With ωB97M-V/SMD//B3LYP-D4 with no outer waters, we obtain for [In(C10H12N2O8)(OH)]2- (solvent: water) (distorted capped trigonal prismatic, singlet, ligand bound by 2 amine N and 4 carboxyl O; ligand, in any protonation state: ethylenediaminetetraacetate) a lowest Wiberg bond order from In to the ligand's carboxyl O of 0.27, a highest Wiberg bond order from In to the ligand's carboxyl O of 0.32, a lowest Wiberg bond order from In to the ligand's amine N of 0.24, a highest Wiberg bond order from In to the ligand's amine N of 0.25 and a Wiberg bond order from In to hydroxide of 0.53.
Calculations on aqueous [In(C3H2O4)2(H2O)2]⁻ (octahedral, singlet, ligand bound by 4 carboxyl O; ligand, in any protonation state: malonate) with ωB97M-V/SMD//B3LYP-D4 with no outer waters (remark: a structure keeps a stray imaginary mode) yield a lowest Wiberg bond order from In to the ligand's carboxyl O of 0.38, a highest Wiberg bond order from In to the ligand's carboxyl O of 0.39 and a Wiberg bond order from In to water of 0.27.